[PBEsol on r2SCAN geometries] Co_i in a-SiCN:H ([H] = 39 at.%), net charge -1, Fermi energy at midgap, cell average over ground-state sites (remark: not checked against measurements; the glass is a bond-switching model; this method may prefer other sites): E_sol vs. bulk Co = 2.41 eV, E_sol (ref. free Co atom) = -3.41 eV
[HISS] all-amorphous Al2O3/Si3N4 layer stack, IF1 (remark: one small model of the interface; the same calculation in HSE06 missed its lab check): valence band offset, E_V(a-Si3N4) − E_V(a-Al2O3) = 2.81 eV, conduction band offset (CBO) of amorphous Al2O3 relative to amorphous Si3N4, positive if the Al2O3 CBM is higher = -1.58 eV
[dielectric-dependent range-separated hybrid r2SCAN] substitutional In on the N site (In_N) in freestanding monolayer h-BN (remark: a further charge may be stable): q at E_F = E_VBM + E_g/2 = 0.00 e, largest stable q (signed) = 1 e, lower limit of the stable charge-state range = -1 e
[transition-state theory on r2SCAN+rVV10] clean (111) facet of Cu, reaction Ru(tmm)(CO)3 → Ru(tmm)(CO)2* + CO* (Ru(tmm)(CO)3 = tricarbonyl(trimethylenemethane)ruthenium) at a full inhibitor layer of butylamine (bound by BuNH2 → C4H10N* + ½ H2; 6.1 per nm²), 10 Pa gas pressure, 1.48 nm² cell (remark: not checked against measurements; a surface atom is drawn up, over an unknown barrier; from a constrained structure, not a true saddle; the final products' energy is unknown; with estimated vibrations): log10 of the net turnover frequency in s⁻¹ at 150 °C, neglecting competing reactions = -54.9, log10 of the net turnover frequency in s⁻¹ at 250 °C, neglecting competing reactions = -44.5, log10 of the net turnover frequency in s⁻¹ at 350 °C, neglecting competing reactions = -37.4
[detailed balance with unit sticking on optB88-vdW//rev-vdW-DF2] Al(Me-amd)(CH3)2 adsorbed on Ru(0001), Me-amd: N,N'-dimethylacetamidinate (remark: the same calculation in rev-vdW-DF2 missed its lab check on binding energies; a bond is so stretched that an adsorbate may be little more than its pieces; some starts fell apart, so it may be short-lived): log10 of the rate constant for desorption in s⁻¹ at 200 °C = -4.4, log10 of the rate constant for desorption in s⁻¹ at 300 °C = 0.2, log10 of the rate constant for desorption in s⁻¹ at 400 °C = 3.4
[HSE06 on r2SCAN geometries] amorphous InGaZnO4 with a low mass density of 5.24 g cm⁻³, Ga atom (bonded to 4 O; 3.23 Å from the defect) at interstitial H (charge +1; as a hydroxyl; nearest metals Zn at 2.4 Å, In at 2.6 Å, In at 2.9 Å, In at 3.1 Å and Ga at 3.2 Å) (remark: such values missed their lab check; a learned potential made the glass): quadrupole interaction constant C_Q of the ⁷¹Ga nucleus = 13.7 MHz
[r2SCAN-D4//ωB97X-D3(BJ)] electron-impact fragmentation of CCl2 gas into the cation CCl⁺ and the atomic anion Cl⁻ (remark: not checked against measurements): E_th (thermochemical, 0 K) = 8.88 eV
[rev-vdW-DF2//r2SCAN+rVV10] amorphous SiO2 surface bearing 4.1 OH per square nanometer, etch step (*O)3Si(OH) + H2O(g) → (*O)2Si(OH)2 + *OH (H2O breaking the Si-O back bond, with a neighbouring group of the surface as the proton's relay), at the Si atom initially coordinated to four O atoms at 1.59, 1.62, 1.64 and 1.65 Å, breaking the 1.65 Å bond, 1.45 nm² supercell (remark: not checked against measurements; one patch of a glass that a learned potential made; one site of one small amorphous model; the surface is metastable, as it has a lower form): adsorption energy E_ads before reaction (negative = exothermic) = -0.66 eV, product energy relative to the separated reactants = -0.75 eV, reaction energy E_rxn of product formation at the best site located, referenced to infinitely separated reactants = -1.23 eV
[ωB97M-V/SMD//B3LYP-D4] scission of the Si–O bond in the borosilicate glass model cluster Si(OH)3-OB(OH)2 by aqueous OH⁻, 3 additional explicit water molecules, 1 M etchant, associative mechanism (remark: this method missed its lab check): Gibbs free energy of association of the separated reactants into the reactant complex at 25 °C = -26.6 kJ mol⁻¹, Gibbs free energy difference ΔG at 25 °C of transition state 1 (Si-O formation accompanied by H transfer) with respect to the sum of the isolated reactants = 29.9 kJ mol⁻¹, ΔG(INT) vs. separated reactants (adduct, 25 °C) = -1.7 kJ mol⁻¹, G_rel(TS2) at 25 °C (Si–O bond rupture, isolated reactants = 0) = 14.9 kJ mol⁻¹, G_rel of the product complex (25 °C, reference: infinitely separated reactants) = -28.0 kJ mol⁻¹
[LAK on r2SCAN geometries] amorphous In-Ga-Zn oxide (In:Ga:Zn = 1:3:2), Ga atom (bonded to 4 O; to 5 O without the defect; 3.79 Å from the defect) at an O vacancy holding one H (charge +1; as H on metal; the missing O was bonded to 2 Ga and 1 Zn; nearest metals Ga at 2.0 Å, Ga at 2.0 Å, Zn at 2.9 Å, Ga at 3.2 Å and Ga at 3.3 Å) (remark: such values missed their lab check; a learned potential made the glass): quadrupole interaction constant C_Q of the ⁷¹Ga nucleus = 25.2 MHz
[PBE0-D3(BJ)] gas-phase reaction Sr(iPr-fmd)2 → Sr(iPr-fmd) + iPr-fmd, iPr-fmd: N,N'-diisopropylformamidinato: d(Sr-N) to the leaving ligand in the reactant = 2.483 Å, total Wiberg-Mayer bond order to the dissociating ligand = 0.35, total Bader charge of the departing ligand in the reactant complex = -0.82 e, electronic bond dissociation energy without fragment relaxation = 418 kJ mol⁻¹
[r2SCAN on PBEsol geometries] amorphous-phase Ru80Si20, quenched from the melt (remark: a learned potential made the glass): electronic density of states at the Fermi energy = 0.84 states/(eV atom)
[LAK + Boltzmann transport with a constant mean free path] CsCl-type IrGa, at the r2SCAN equilibrium geometry (remark: the same calculation in r2SCAN missed its lab check; the mean Hall coefficient's sign depends on the scattering that is assumed): ordinary low-field Hall coefficient R_H at 295 K (negative for electrons) = -1.98 ×10⁻¹⁰ m³/C
[ωB97M-V//ωB97X-D3(BJ)] gas-phase dissociation P(NMe2) → P + NMe2 (remark: not checked against measurements): 0 K bond dissociation energy = 3.00 eV
[PBEsol on HSE06 geometries] monoclinic HfO2 (P21/c), Sn on Hf's site, charge +1, spin 1/2, about C1 symmetry, nucleus: Hf with 7 O at 2.03 to 2.21 Å, 2.17 Å from the atom with the most spin: Voronoi spin population of the atom = -0.009 electrons
[r²SCAN] V2N (P-31m), W migration by the vacancy mechanism, on V's site, paired with a vacancy of V (remark: not checked against measurements): solute–vacancy binding enthalpy at 0 K (positive when the pair is bound) = 0.29 eV